Computed values

(111) face of bare nickel, ordered monolayer of the thiol C11H24OS (R-SH → RS* + ½ H2, R = 11-hydroxyundecyl), 3.85 molecules per nm², 1 per cell / r²SCAN+rVV10 on rev-vdW-DF2 geometries (remark: not checked against measurements; uncertain by about 0.2 μB) / change in the ferromagnetic slab's spin moment on coating -0.2 μB per molecule